{"compound": "amorphous InGaZnO₄ (a-InGaZnO₄)", "system": "O atom (of a hydroxyl; neighbours Zn at 1.99 Å (which has 4 O), Zn at 2.04 Å (6 O), In at 2.15 Å (6 O); H at 1.007 Å; 1.01 Å from the defect) at interstitial H (charge +1; as a hydroxyl; nearest metals Zn at 2.3 Å, Zn at 2.3 Å, Zn at 2.6 Å, Zn at 2.6 Å and In at 2.8 Å)", "method": "LAK with a full core hole on r2SCAN geometries", "remark": "such values missed their lab check; a learned potential made the glass", "shift of the onset of the O K-edge absorption (relative to the same atom without the defect) [eV]": 1.98, "shift of the centroid of the O K-edge absorption (relative to the same atom without the defect) [eV]": 1.49}